Calculated properties

## [Ag(C2H3O2)(OH)]- (solvent: water), linear, singlet, ligand bound by 1 carboxyl O; ligand, in any protonation state: acetate
ωB97M-V/SMD//B3LYP-D4 with no outer waters results
WBI(Ag–O_carboxyl): 0.23
WBI of the Ag–O(hydroxide) bond: 0.31